Computed values

Zr-Ti-Al compound Zr2TiAl (space group Fm-3m, cubic) by r2SCAN -> ρ_calc 5.30 g/cm^3, signed distance to the hull of all other phases (positive above) 69 meV atom⁻¹, atomization energy per atom 5.15 eV per atom, DOS(E_F) 0.76 per eV per atom
Sb4AsTe7 (space group P-3m1, trigonal) by r2SCAN+rVV10 -> elongation of the equilibrium crystal shape 1, degree of flatness of the equilibrium particle shape 1.755, largest {hkl} Wulff area fraction 38 %, Wulff-averaged surface energy 0.27 J/m², formation energy of a 5 nm nanoparticle 0.011 eV per atom, sphericity (Wulff construction) 0.88
calcium platinum phosphide (Ca3Pt2P3) (space group Cmcm, orthorhombic), (010) face by r2SCAN -> work function 3.3 eV
potassium dysprosium zinc selenide (KDyZnSe3) (space group Cmcm, orthorhombic) by HSE06 (remark: 4f levels left out) -> calculated direct band gap 3.05 eV, calculated band gap with SOC 2.87 eV
Ba(BrO3)2·H2O (space group C2/c, monoclinic) by G0W0@r2SCAN -> calculated G0W0 band gap 7.58 eV
LuCuS2 (space group P3m1), neutral Cu vacancy by r2SCAN -> change in total cell magnetization due to one vacancy 0.00 μ_B
Ni3O(OH)4 (space group P-3m1, trigonal) by r2SCAN+U -> elongation of the equilibrium crystal shape 1, degree of flatness of the equilibrium particle shape 4.22, largest {hkl} Wulff area fraction 68 %, Wulff-averaged surface energy 0.35 J/m², formation energy of a 5 nm nanoparticle -1.131 eV per atom, sphericity (Wulff construction) 0.66
magnesium zirconium oxide (MgZrO3) (space group R3c, rhombohedral), substitutional lanthanum impurity at the zirconium site by the study of a defect (r2SCAN, against HSE06's band edges, with one trapped carrier's self-interaction removed) -> E_f(defect) at E_F = (E_V + E_C)/2 for the most favorable chemical potentials 0.86 eV